Computed values

wurtzite GaN, Li-for-Ga substitution paired with an interstitial Li atom (Li$_{Ga}$–Li$_{i}$), charge +1, spin 1, about Cs symmetry by PBEsol on HSE06 geometries → sum of Ga atomic spin populations 0.00 electrons, sum of Li atomic spin populations 0.04 electrons, sum of N atomic spin populations 1.96 electrons
beta-Ga$_2$O$_3$, Li-for-Ga substitution paired with a Li-for-Ga substitution (LiGa–LiGa), charge -1, spin 1/2, on the Ga site with 4 O at a mean 1.84 Å and the Ga site with 4 O at a mean 1.84 Å, about C2 symmetry by PBEsol on HSE06 geometries → sum of Ga atomic spin populations -0.01 electrons, sum of Li atomic spin populations 0.00 electrons, sum of O atomic spin populations 1.01 electrons